## strontium selenite (SrSeO3) in #62, Fe at the Se position (FeSe), 1 in 8
WC results
remark: doubtful
calculated widest band gap in the vicinity of the Fermi level: 0.845 eV